DFT results

When cubic ScAlO3 (scandium orthoaluminate) [Pm-3m] is calculated with r²SCAN, the enthalpy of formation is -3.14 eV/atom.